Relaxed structures from a DFT study of Mg on Cu's site in Cu2O (Pn-3m)

They can include metastable forms and reference structures, such as a clean host or a free molecule. Learned potentials proposed many of the starting structures, and made any amorphous part.

A periodic cell (Cu79MgO40, charge -1), relaxed in HSE06:
120
Lattice="-8.494 4.247 8.494 8.494 -8.494 4.247 8.494 4.247 8.494" pbc="T T T"
Cu 1.981 0.191 2.031
O 2.934 -0.745 3.245
Cu 3.99 -3.992 4
Cu 1.851 -2.029 4.076
Cu 6.427 -6.275 4.166
Cu -0.142 0 4.248
Cu 2.04 2.086 4.33
O 4.684 -2.38 4.448
Cu -2.149 2.035 4.36
Cu 6.669 -2.523 4.728
Mg 4.089 -0.624 4.831
O 5.272 0.842 5.282
O -3.31 1.046 5.39
O 0.897 1.061 5.364
Cu 8.506 -6.406 6.341
Cu 4.304 2.034 6.329
Cu 4.82 -2.794 6.421
Cu -2.188 0 6.413
Cu 1.992 -0.019 6.374
Cu 6.502 -0.04 6.386
Cu -4.344 2.186 6.401
Cu 6.735 -4.197 6.491
Cu -0.104 2.124 6.475
O 3.414 -1.106 6.882
O -1.038 -1.041 7.411
O 3.27 3.139 7.4
O 7.415 3.103 7.383
O -5.39 3.326 7.399
O 7.608 -1.039 7.485
O 7.568 -5.521 7.63
O -1.129 3.157 7.593
Cu 2.36 -2.085 8.096
Cu 4.305 -0.121 8.199
Cu 4.33 -4.257 8.438
Cu 6.451 -2.229 8.391
Cu 6.341 2.031 8.438
Cu 10.649 -2.121 8.524
Cu 0.001 0.048 8.478
Cu 8.589 0.058 8.549
Cu 2.146 2.14 8.468
Cu -4.271 4.269 8.539
Cu 8.567 -4.33 8.607
Cu -2.245 2.132 8.642
Cu -0.042 4.233 8.611
O 1.245 -2.994 9.301
O 5.233 0.93 9.425
O 1.04 1.135 9.547
O 5.382 -3.235 9.583
O 9.594 -3.176 9.612
O 9.596 1.156 9.615
O -3.355 1.138 9.714
Cu 0.126 -2.027 10.433
Cu 2.168 -4.097 10.466
Cu 6.311 -0.07 10.542
Cu 2.15 0.06 10.547
Cu 4.249 2.05 10.515
Cu 6.302 4.295 10.549
Cu 10.665 -4.269 10.639
Cu 12.755 -2.151 10.612
Cu 4.313 -2.124 10.567
Cu 8.473 -2.136 10.639
Cu 10.588 -0.025 10.634
Cu -2.166 0.055 10.649
Cu 8.416 2.165 10.604
Cu 2.131 4.224 10.637
Cu 6.358 -4.274 10.727
Cu -0.042 2.1 10.704
Cu -4.466 2.325 10.693
Cu -2.12 4.127 10.745
O -0.97 -1.037 11.553
O 3.257 -0.999 11.567
O 3.247 3.139 11.618
O 7.293 3.194 11.639
O 11.626 -1.162 11.673
O 7.347 -1.102 11.669
O -1.135 3.032 11.846
Cu 2.137 -2.045 12.582
Cu 12.786 -4.225 12.696
Cu 4.294 -0.012 12.729
Cu 8.419 -0.041 12.717
Cu 2.228 2.069 12.727
Cu 6.316 2.092 12.743
Cu 4.219 4.222 12.743
Cu 6.354 -2.18 12.792
Cu 10.577 -2.169 12.784
Cu 0.036 -0.014 12.763
Cu -0.009 4.139 12.781
Cu -2.151 6.237 12.797
O 0.993 -3.077 13.578
O 13.822 -3.079 13.709
O 9.503 1.033 13.735
O 1.236 0.975 13.816
O 1.098 5.258 13.76
O 5.356 -3.268 13.899
O 9.52 -3.181 13.893
O 5.342 1 13.861
Cu 12.777 -2.028 14.804
Cu 10.636 0.006 14.785
Cu 8.474 2.117 14.816
Cu 0.023 6.31 14.824
Cu 4.284 -2.195 14.936
Cu 2.241 -0.087 14.914
Cu 0.114 2.04 14.888
Cu 4.281 2.096 14.904
Cu 2.153 4.221 14.863
Cu 8.463 -2.133 14.982
Cu 6.39 -0.057 14.953
O 11.671 -1.043 15.901
O 3.212 -1.177 16.033
O 3.226 3.188 15.953
O 7.422 -1.086 16.087
Cu 10.625 -2.128 16.958
Cu 4.281 -0.054 17.027
Cu 8.58 0.071 16.957
Cu 6.409 2.136 16.979
Cu 2.108 6.482 16.999
Cu 4.201 4.294 17.064
O 5.349 1.064 18.033
Cu 6.393 -0.032 19.076
Cu 8.453 0.012 21.098

A periodic cell (Cu79MgO40, net moment 1 μB), relaxed in HSE06:
120
Lattice="-8.494 4.247 8.494 8.494 -8.494 4.247 8.494 4.247 8.494" pbc="T T T"
Cu 2.081 0.025 1.906
O 3.05 -0.957 3.154
Cu 4.206 0.021 4.209
Cu 6.281 -6.349 4.329
Cu 4.221 -4.241 4.342
Cu 2.061 -2.056 4.256
Cu -0.002 0.021 4.27
O 5.354 1.014 5.258
O 1.127 1.056 5.291
O -3.23 1.172 5.339
O 5.288 -3.208 5.444
Cu 8.604 -6.476 6.087
Cu 6.421 -0.037 6.333
Cu 0.023 2.104 6.335
Cu 4.333 2.106 6.336
Cu 6.429 -4.315 6.403
Cu -0.052 -2.093 6.411
Cu 2.131 -0.018 6.411
Cu -2.198 0.06 6.402
Cu -4.385 2.207 6.359
Cu 4.209 -2.129 6.481
O 7.566 -5.461 7.316
O 7.5 -1.088 7.396
O -1.066 3.148 7.397
O -5.539 3.229 7.384
O 3.275 3.18 7.388
O -1.163 -1.055 7.462
O 3.134 -1.072 7.548
Cu 6.666 2.191 8.315
Cu 8.517 -4.348 8.44
Cu 2.163 2.142 8.432
Cu 6.413 -6.369 8.468
Cu 10.671 -6.378 8.459
Cu 6.419 -2.115 8.476
Cu -0.055 0.014 8.472
Cu 8.523 -0.025 8.508
Cu 4.298 0.053 8.456
Cu -2.175 2.143 8.472
Cu -0.012 4.216 8.47
Cu 4.228 -4.185 8.573
Cu 10.58 -2.197 8.574
Cu 2.115 -2.144 8.674
Cu 7.78 4.309 9.022
O 5.453 1.183 9.362
O 1.04 1.109 9.471
O 9.48 -3.264 9.59
O 5.347 -3.133 9.574
O 9.52 1.048 9.636
O -3.263 1.148 9.58
O 1.096 -3.203 9.804
Cu 2.161 0.124 10.543
Cu 6.414 0.093 10.516
Cu -0.078 2.103 10.543
Cu 4.36 2.165 10.505
Cu -2.214 4.22 10.527
Cu 10.631 -4.281 10.613
Cu 6.382 -4.248 10.606
Cu 8.458 -2.124 10.627
Cu -0.077 -1.978 10.571
Cu 4.332 -1.986 10.593
Cu -2.222 0.061 10.642
Cu -4.354 2.2 10.632
Cu 8.425 2.183 10.637
Cu 2.155 4.198 10.606
Cu 12.759 -2.16 10.697
Cu 10.592 -0.01 10.692
Cu 6.188 4.325 10.779
Mg 1.293 -4.253 11.442
O 7.416 -0.987 11.647
O 3.301 -0.848 11.609
O -1.229 3.088 11.594
O 3.28 3.158 11.65
O 11.688 -1.061 11.731
O -1.178 -1.017 11.7
O 7.358 3.228 11.756
Cu 4.159 -4.26 12.636
Cu -0.06 4.059 12.616
Cu 6.363 -2.092 12.683
Cu 2.241 -1.921 12.661
Cu -0.025 0.002 12.715
Cu 8.479 0.041 12.75
Cu 2.193 2.092 12.695
Cu -2.047 6.346 12.739
Cu 2.093 6.262 12.743
Cu 12.721 -4.211 12.767
Cu 10.604 -2.137 12.767
Cu 4.346 0.107 12.767
Cu -2.222 2.071 12.77
Cu 6.372 2.147 12.85
Cu 4.257 4.281 12.763
O 1.167 -3.281 13.305
O 5.269 -3.194 13.678
O 1.114 1.019 13.748
O 1.108 5.007 13.661
O 9.546 -3.239 13.803
O 9.526 1.11 13.833
O 13.618 -3.084 13.921
O 5.369 1.065 13.943
Cu 0.094 6.111 14.723
Cu 4.269 -2.123 14.799
Cu 2.171 -0.031 14.834
Cu 0.042 2.058 14.834
Cu 8.529 -2.145 14.879
Cu 10.553 0.073 14.949
Cu 2.153 4.085 14.86
Cu 12.591 -2.014 14.985
Cu 6.456 -0.011 14.961
Cu 4.27 2.103 14.985
O -0.546 7.489 15.77
O 3.257 -1.057 15.915
O 7.555 -1.054 16
O 3.175 3.126 16.047
O 11.561 -0.964 16.087
Cu 4.307 -0.032 17.046
Cu 2.184 6.238 17.038
Cu 8.584 0.041 17.093
Cu 6.342 2.1 17.076
Cu 4.206 4.258 17.061
O 5.356 0.987 18.179
Cu 6.59 -0.019 19.148

A periodic cell (Cu79MgO40, charge +1), relaxed in HSE06:
120
Lattice="-8.494 4.247 8.494 8.494 -8.494 4.247 8.494 4.247 8.494" pbc="T T T"
Cu 2.09 0.035 2.095
O 3.128 -1.014 3.206
Cu 6.43 -6.376 4.072
Cu 4.231 -4.219 4.242
Cu -0.033 0.007 4.231
Cu 2.069 -2.071 4.288
Cu 4.217 0.04 4.259
Cu -2.123 2.038 4.303
O 5.361 -3.174 5.253
O 1.028 1.092 5.284
O 5.255 1.106 5.349
O -3.055 0.94 5.479
Cu -0.026 2.288 6.21
Cu 8.454 -6.369 6.328
Cu 6.372 -4.269 6.34
Cu 4.297 -2.096 6.302
Cu 2.108 0.034 6.353
Cu 6.368 0.032 6.361
Cu -4.215 2.094 6.363
Cu 4.165 2.101 6.475
Cu -0.004 -2.096 6.594
Cu -2.065 -0.138 6.658
O -5.333 3.241 7.299
O 7.376 -5.358 7.439
O 3.234 -1.03 7.368
O 7.469 -1.029 7.399
O -1.073 3.238 7.394
O 7.411 3.19 7.416
O 3.051 3.052 7.621
O -0.957 -1.119 7.891
Cu -0.021 0.668 7.894
Cu 10.607 -6.383 8.442
Cu 4.246 -4.27 8.417
Cu 2.262 -2.176 8.437
Cu 6.397 -2.106 8.435
Cu 8.468 -4.283 8.479
Cu 10.578 -2.169 8.529
Cu 4.287 -0.008 8.495
Cu 8.519 0.039 8.476
Cu 6.37 2.123 8.508
Cu -2.144 2.17 8.46
Cu 0.008 4.234 8.517
Cu 4.203 4.191 8.535
Cu 2.068 1.86 8.678
O 5.302 -3.179 9.457
O -3.243 1.142 9.537
O 9.578 1.13 9.523
O 9.556 -3.278 9.589
O 1.018 -2.934 9.591
O 0.965 0.618 9.642
O 5.331 1.047 9.594
Mg 0.01 -1.282 9.791
Cu 6.345 -4.223 10.554
Cu 2.079 -4.093 10.58
Cu 8.529 -2.152 10.635
Cu 4.34 -2.124 10.619
Cu 6.428 -0.002 10.645
Cu 10.578 0.051 10.628
Cu 0.027 1.933 10.608
Cu -4.307 2.193 10.614
Cu 8.489 2.156 10.602
Cu -2.065 4.21 10.582
Cu 6.367 4.269 10.565
Cu 10.578 -4.336 10.726
Cu 12.608 -2.136 10.687
Cu 2.343 -0.014 10.723
Cu -2.263 0.059 10.666
Cu 4.28 2.105 10.678
Cu 2.168 4.199 10.684
O -1.017 -1.087 11.435
O -0.961 3.145 11.604
O 7.502 -1.058 11.709
O 11.591 -1.019 11.735
O 7.394 3.195 11.668
O 3.393 -1.067 11.796
O 3.246 3.171 11.772
Cu 4.244 -4.247 12.661
Cu 6.428 -2.142 12.748
Cu -0.046 -0.066 12.653
Cu -2.065 2.131 12.681
Cu 0.046 4.228 12.714
Cu 2.153 6.358 12.719
Cu 2.215 -2.109 12.762
Cu 10.587 -2.142 12.799
Cu 8.506 0.04 12.803
Cu 2.131 2.087 12.767
Cu 6.418 2.146 12.82
Cu -2.11 6.377 12.804
Cu 4.407 0.02 12.877
Cu 4.332 4.2 12.863
O 13.853 -3.164 13.684
O 1.052 -3.146 13.741
O 1.001 1.004 13.748
O 5.347 -3.244 13.762
O 1.075 5.32 13.794
O 9.575 -3.254 13.868
O 9.502 1.151 13.895
O 5.42 1.104 13.963
Cu 4.285 -2.176 14.826
Cu 12.783 -2.138 14.783
Cu 2.086 -0.036 14.813
Cu -0.006 2.11 14.829
Cu 0.003 6.387 14.85
Cu 8.541 -2.156 14.938
Cu 10.605 0.023 14.866
Cu 2.112 4.251 14.878
Cu 6.464 -0.006 14.997
Cu 4.267 2.132 14.965
O 3.174 -1.11 15.841
O 11.692 -1.103 15.855
O 7.531 -1.076 16.046
O 3.133 3.174 15.973
Cu 2.122 6.439 16.912
Cu 4.146 -0.073 16.995
Cu 4.186 4.272 17.015
Cu 8.554 0.071 17.083
Cu 6.165 2.061 17.061
O 5.122 0.987 18.128
Cu 6.265 -0.045 19.138
Cu 8.483 0.013 21.2

A periodic cell (Cu79MgO40, charge +1), relaxed in HSE06:
120
Lattice="-8.494 4.247 8.494 8.494 -8.494 4.247 8.494 4.247 8.494" pbc="T T T"
Cu 2.084 0.021 1.935
O 3.065 -0.973 3.157
Cu 4.212 0.02 4.212
Cu 6.314 -6.349 4.295
Cu 4.236 -4.241 4.329
Cu 2.077 -2.072 4.263
Cu 0.023 0.029 4.264
O 5.348 1.03 5.262
O 1.131 1.057 5.307
O -3.238 1.183 5.348
O 5.298 -3.202 5.427
Cu 8.637 -6.441 6.11
Cu 6.407 -0.032 6.334
Cu 0.021 2.11 6.342
Cu 4.312 2.112 6.333
Cu 6.428 -4.318 6.386
Cu -0.036 -2.097 6.404
Cu 2.136 -0.026 6.423
Cu -2.192 0.071 6.397
Cu -4.4 2.22 6.37
Cu 4.213 -2.135 6.477
O 7.556 -5.477 7.303
O 7.477 -1.09 7.399
O -1.144 -1.045 7.44
O -5.561 3.242 7.402
O -1.072 3.16 7.395
O 3.25 3.184 7.387
O 3.141 -1.085 7.556
Cu 6.639 2.179 8.312
Cu 8.514 -4.354 8.424
Cu 2.154 2.136 8.443
Cu 6.405 -6.368 8.473
Cu 10.67 -6.38 8.467
Cu 4.233 -4.22 8.534
Cu 10.58 -2.189 8.545
Cu 6.396 -2.125 8.475
Cu -0.043 0.015 8.47
Cu 4.301 0.05 8.46
Cu 8.514 -0.038 8.505
Cu -2.172 2.145 8.471
Cu -0.011 4.223 8.468
Cu 2.115 -2.164 8.673
Cu 7.815 4.27 9.102
O 5.456 1.188 9.372
O 1.048 1.095 9.491
O 9.478 -3.256 9.562
O 5.317 -3.152 9.56
O 9.521 1.029 9.633
O -3.257 1.134 9.569
O 1.086 -3.223 9.803
Cu 6.413 0.085 10.522
Cu 4.353 2.159 10.512
Cu -2.198 4.221 10.536
Cu 10.616 -4.274 10.599
Cu 6.367 -4.249 10.6
Cu 8.455 -2.13 10.614
Cu -0.072 -1.986 10.563
Cu 4.311 -2.016 10.599
Cu -2.211 0.055 10.634
Cu 2.16 0.099 10.562
Cu -0.06 2.11 10.557
Cu 8.454 2.15 10.65
Cu -4.339 2.187 10.629
Cu 2.159 4.206 10.603
Cu 12.764 -2.161 10.673
Cu 10.604 -0.025 10.69
Cu 6.201 4.296 10.796
Mg 1.28 -4.242 11.453
O 7.417 -0.997 11.647
O 3.284 -0.89 11.633
O -1.193 3.111 11.611
O 3.289 3.173 11.647
O 11.706 -1.073 11.729
O -1.153 -1.015 11.699
O 7.401 3.242 11.713
Cu -0.049 4.11 12.642
Cu 4.152 -4.263 12.652
Cu 12.747 -4.237 12.74
Cu 6.361 -2.1 12.683
Cu 2.205 -1.924 12.705
Cu -0.008 0.019 12.715
Cu 2.197 2.113 12.696
Cu 2.102 6.279 12.729
Cu -2.056 6.357 12.732
Cu 10.616 -2.144 12.761
Cu 8.485 0.027 12.751
Cu 4.344 0.096 12.757
Cu -2.201 2.085 12.767
Cu 6.387 2.158 12.805
Cu 4.254 4.292 12.771
O 1.117 -3.29 13.36
O 5.271 -3.204 13.685
O 1.082 5.095 13.703
O 9.553 -3.233 13.801
O 1.119 1.042 13.752
O 9.537 1.093 13.835
O 13.734 -3.154 13.868
O 5.378 1.085 13.902
Cu 4.267 -2.129 14.799
Cu 2.173 -0.017 14.832
Cu 0.036 2.074 14.833
Cu 0.032 6.154 14.776
Cu 8.529 -2.14 14.875
Cu 12.68 -2.073 14.933
Cu 6.452 0.004 14.936
Cu 10.58 0.038 14.925
Cu 4.274 2.118 14.949
Cu 2.138 4.129 14.861
O -0.618 7.537 15.843
O 3.245 -1.064 15.905
O 7.541 -1.046 15.984
O 11.617 -1.027 16.014
O 3.171 3.136 16.013
Cu 4.302 -0.031 17.022
Cu 6.351 2.111 17.044
Cu 4.208 4.254 17.04
Cu 2.167 6.247 17.047
Cu 8.575 0.033 17.082
O 5.358 0.997 18.143
Cu 6.563 -0.009 19.13

A periodic cell (Cu79MgO40, net moment 1 μB), relaxed in HSE06:
120
Lattice="-8.494 4.247 8.494 8.494 -8.494 4.247 8.494 4.247 8.494" pbc="T T T"
Cu 2.017 0.154 2.082
O 2.998 -0.82 3.261
Cu 4.034 -3.972 4.05
Cu 1.857 -2.057 4.076
Cu 6.426 -6.262 4.184
Cu -0.145 0.003 4.236
Cu 2.024 2.109 4.313
Cu -2.171 2.048 4.352
O 4.747 -2.409 4.661
Mg 4.075 -0.632 4.892
O 5.249 0.862 5.274
O 0.876 1.088 5.341
O -3.316 1.055 5.393
Cu 4.293 2.067 6.321
Cu 8.492 -6.404 6.377
Cu 6.775 -4.197 6.356
Cu -2.196 0.008 6.416
Cu 1.958 0.026 6.383
Cu 6.482 -0.002 6.377
Cu -4.353 2.187 6.409
Cu 4.773 -2.837 6.533
Cu -0.12 2.15 6.46
O 3.372 -1.055 6.921
O 7.547 -1.08 7.441
O -1.05 -1.032 7.418
O 7.422 3.142 7.397
O 3.265 3.175 7.395
O -5.404 3.323 7.406
O 7.493 -5.468 7.595
O -1.139 3.193 7.575
Cu 2.318 -2.05 8.12
Cu 4.269 -0.063 8.223
Cu 6.433 -2.208 8.418
Cu 6.341 2.066 8.439
Cu 4.293 -4.259 8.479
Cu 10.638 -2.116 8.513
Cu 8.55 0.017 8.512
Cu -0.004 0.06 8.473
Cu 2.145 2.165 8.457
Cu 8.533 -4.323 8.59
Cu -2.242 2.153 8.625
Cu -0.042 4.27 8.588
O 1.226 -2.999 9.312
O 5.235 0.966 9.432
O 1.046 1.146 9.531
O 5.354 -3.208 9.552
O 9.575 -3.175 9.587
O 9.563 1.119 9.575
O -3.341 1.135 9.693
Cu 0.116 -2.025 10.446
Cu 2.141 -4.098 10.486
Cu 6.304 -0.044 10.545
Cu 2.142 0.068 10.544
Cu 4.242 2.083 10.516
Cu 10.656 -4.246 10.627
Cu 4.28 -2.1 10.558
Cu 8.471 -2.131 10.628
Cu 12.755 -2.122 10.611
Cu 10.592 -0.004 10.622
Cu -2.161 0.061 10.641
Cu 8.414 2.145 10.586
Cu 2.125 4.261 10.615
Cu 6.309 4.297 10.555
Cu 6.348 -4.254 10.694
Cu -0.035 2.138 10.662
Cu -4.46 2.299 10.651
Cu -2.128 4.172 10.704
O -0.976 -1.025 11.566
O 3.221 -1.001 11.584
O 3.228 3.173 11.607
O 7.306 3.184 11.63
O 7.344 -1.092 11.651
O 11.655 -1.1 11.675
O -1.127 3.083 11.796
Cu 2.129 -2.056 12.625
Cu 12.783 -4.196 12.697
Cu 0.034 0.004 12.742
Cu 4.271 -0.002 12.726
Cu 8.41 -0.034 12.711
Cu 2.202 2.102 12.706
Cu 6.311 2.098 12.734
Cu 4.21 4.238 12.74
Cu 4.204 -4.207 12.775
Cu 6.339 -2.155 12.775
Cu 10.592 -2.121 12.766
Cu -0.015 4.188 12.75
Cu -2.172 6.255 12.783
Cu -1.813 1.741 13.123
O 1.013 -3.093 13.653
O 13.825 -3.067 13.725
O 9.487 1.038 13.742
O 1.196 1.006 13.794
O 5.322 1.014 13.849
O 1.079 5.285 13.762
O 5.327 -3.232 13.876
O 9.525 -3.139 13.863
Cu 12.774 -2.018 14.811
Cu 10.62 0.022 14.8
Cu 0.075 2.05 14.847
Cu 8.458 2.127 14.82
Cu 0.011 6.342 14.827
Cu 4.257 -2.164 14.922
Cu 2.202 -0.061 14.902
Cu 6.371 -0.042 14.943
Cu 4.263 2.109 14.892
Cu 2.139 4.243 14.855
Cu 8.457 -2.108 14.959
O 11.678 -1.021 15.907
O 3.204 3.198 15.94
O 3.185 -1.146 16.017
O 7.407 -1.076 16.07
Cu 10.617 -2.106 16.961
Cu 4.263 -0.036 17.022
Cu 8.559 0.077 16.954
Cu 6.395 2.143 16.981
Cu 4.194 4.294 17.05
Cu 2.08 6.464 16.981
O 5.333 1.073 18.036
Cu 6.388 -0.009 19.083
Cu 8.466 0.024 21.142

A periodic cell (Cu79MgO40, charge -1), relaxed in HSE06:
120
Lattice="-8.494 4.247 8.494 8.494 -8.494 4.247 8.494 4.247 8.494" pbc="T T T"
Cu 2.09 0.024 1.894
O 3.051 -0.948 3.159
Cu 4.211 0.021 4.213
Cu 6.268 -6.338 4.339
Cu 4.218 -4.246 4.35
Cu 2.06 -2.051 4.253
Cu -0.01 0.013 4.264
O 1.128 1.047 5.281
O 5.366 1.008 5.258
O -3.221 1.162 5.329
O 5.284 -3.21 5.452
Cu 8.551 -6.511 6.066
Cu 6.436 -0.044 6.329
Cu 0.031 2.097 6.328
Cu 4.354 2.103 6.34
Cu -4.374 2.198 6.346
Cu 6.43 -4.314 6.409
Cu 2.131 -0.02 6.406
Cu -2.194 0.051 6.395
Cu 4.206 -2.128 6.485
O 7.569 -5.452 7.325
O 7.515 -1.097 7.389
O -1.054 3.142 7.392
O -5.519 3.221 7.371
O 3.296 3.178 7.392
O -1.168 -1.058 7.47
O 3.129 -1.072 7.547
Cu 6.676 2.187 8.312
Cu 2.175 2.144 8.427
Cu 6.417 -6.372 8.462
Cu 10.676 -6.382 8.459
Cu 8.519 -4.348 8.451
Cu 6.436 -2.114 8.477
Cu -0.058 0.014 8.473
Cu 4.294 0.049 8.459
Cu 8.535 -0.029 8.503
Cu -2.174 2.147 8.462
Cu -0.009 4.213 8.471
Cu 4.225 -4.161 8.601
Cu 10.59 -2.211 8.588
Cu 2.114 -2.138 8.683
Cu 7.737 4.341 8.936
O 5.452 1.175 9.357
O 1.042 1.117 9.46
O 9.489 -3.275 9.604
O 5.366 -3.119 9.586
O 9.529 1.045 9.629
O -3.275 1.166 9.567
O 1.098 -3.193 9.811
Cu 2.164 0.137 10.536
Cu 6.42 0.094 10.51
Cu -0.089 2.099 10.53
Cu 4.37 2.17 10.498
Cu -2.219 4.225 10.516
Cu 10.646 -4.29 10.621
Cu 6.397 -4.246 10.607
Cu 8.469 -2.126 10.63
Cu -0.082 -1.971 10.578
Cu 4.343 -1.969 10.595
Cu -2.229 0.085 10.628
Cu -4.363 2.211 10.627
Cu 8.419 2.197 10.609
Cu 2.159 4.196 10.605
Cu 12.761 -2.158 10.704
Cu 10.594 -0.011 10.688
Cu 6.177 4.358 10.764
Mg 1.297 -4.272 11.437
O 7.425 -0.984 11.64
O 3.307 -0.828 11.603
O -1.254 3.074 11.577
O 3.28 3.147 11.646
O 11.684 -1.057 11.732
O -1.196 -0.991 11.687
O 7.348 3.232 11.745
Cu 4.165 -4.249 12.621
Cu 2.268 -1.933 12.647
Cu -0.062 4.019 12.592
Cu 6.374 -2.084 12.679
Cu -0.032 0.002 12.709
Cu 8.482 0.048 12.743
Cu 2.199 2.076 12.692
Cu 4.266 4.274 12.748
Cu 2.095 6.244 12.746
Cu -2.036 6.343 12.744
Cu 12.71 -4.189 12.784
Cu 10.605 -2.135 12.775
Cu 4.355 0.116 12.766
Cu -2.234 2.063 12.768
Cu 6.386 2.151 12.851
O 1.193 -3.288 13.286
O 1.139 4.933 13.62
O 5.274 -3.182 13.669
O 1.12 1.002 13.745
O 9.542 -3.24 13.806
O 9.523 1.118 13.829
O 13.547 -3.029 13.949
O 5.384 1.064 13.943
Cu 0.146 6.064 14.679
Cu 4.271 -2.118 14.797
Cu 2.177 -0.044 14.834
Cu 0.05 2.04 14.831
Cu 2.172 4.044 14.85
Cu 8.527 -2.145 14.881
Cu 8.434 2.159 14.901
Cu 12.526 -1.972 15.012
Cu 6.465 -0.013 14.964
Cu 10.54 0.094 14.963
Cu 4.282 2.091 14.991
O -0.502 7.429 15.718
O 3.265 -1.058 15.923
O 7.561 -1.053 16.005
O 11.526 -0.921 16.137
O 3.186 3.106 16.058
Cu 2.202 6.221 17.023
Cu 4.312 -0.03 17.055
Cu 8.587 0.042 17.106
Cu 6.341 2.097 17.088
Cu 4.204 4.256 17.061
O 5.357 0.984 18.191
Cu 6.596 -0.021 19.181
